Calculated properties

Task: estimate the LAK on r2SCAN geometries result for a Ga atom (bonded to 4 O; 3.08 Å from the defect) at interstitial H (charge -1; as H on metal; nearest metals In at 1.8 Å, Zn at 2.1 Å, In at 2.8 Å, Ga at 3.1 Å and Zn at 3.3 Å) in amorphous InGaZnO4 (cooled at 270 K/ps) (remark: such values missed their lab check; a learned potential made the glass; usually not the lowest form at this charge; includes a lasting rearrangement of the glass).
Answer: ⁷¹Ga quadrupole coupling constant (C_Q) 20.5 MHz